hexagonal NbLuN2 (P63/mmc) by r2SCAN+rVV10 => theoretical dE_g/d ln V 2.92 eV, pressure derivative of the band gap -11.0 meV per GPa, theoretical volume deformation potential of the minimum direct band gap 1.29 eV
monoclinic SnLi2GeS4 (Cm) by r2SCAN+rVV10 => theoretical dE_g/d ln V 0.76 eV, pressure derivative of the band gap -26.6 meV per GPa
beta-SrBr2 (Fm-3m) by r2SCAN+rVV10 => theoretical dE_g/d ln V -3.00 eV, pressure derivative of the band gap 91.3 meV per GPa, theoretical volume deformation potential of the minimum direct band gap 1.13 eV
antifluorite potassium telluride by r2SCAN+rVV10 => theoretical dE_g/d ln V -2.34 eV, pressure derivative of the band gap 154.5 meV per GPa, theoretical volume deformation potential of the minimum direct band gap -2.74 eV